* amorphous SiO2 of ordinary density, built by bond switching, one He atom, at one cell's lowest site, centred 3.21 Å from the nearest atom of the undisturbed glass, closest contact He to O 3.21 Å, at rest: r2SCAN+rVV10 (remark: the glass is a bond-switching model) maximum guest harmonic frequency in the frozen-host approximation 70 cm-1
* organosilicate glass (SiCOH) with two methyl groups to three Si (modelled as Si27C18O45H54), one HF molecule, at one cell's lowest site, centred 2.37 Å from the nearest atom of the undisturbed glass, closest contact H to O 1.61 Å, at rest: r2SCAN+rVV10 (remark: the glass is a bond-switching model) maximum guest harmonic frequency in the frozen-host approximation 3360 cm-1, 2nd largest harmonic wavenumber of the guest species with the host immobilized 870 cm-1, ω_harm of the guest (3rd highest mode, fixed host) 720 cm-1, harmonic wavenumber ν̃ of the 4th highest guest mode in a rigid glass matrix 200 cm-1, harmonic wavenumber ν̃ of the 5th highest guest mode in a rigid glass matrix 100 cm-1, harmonic wavenumber ν̃ of the 6th highest guest mode in a rigid glass matrix 40 cm-1
* hydrogenated amorphous silicon, with 10% H (modelled as H12Si108), one Ne atom, at one cell's bottleneck, in a ring of 11 Si atoms, centred 1.47 Å from the nearest atom of the undisturbed glass, closest contact Ne to H 2.11 Å, at the transition state: r2SCAN+rVV10 (remark: a learned potential made the glass; the top is approximate, as no saddle converged) maximum guest harmonic frequency in the frozen-host approximation 340 cm-1, 2nd largest harmonic wavenumber of the guest species with the host immobilized 150 cm-1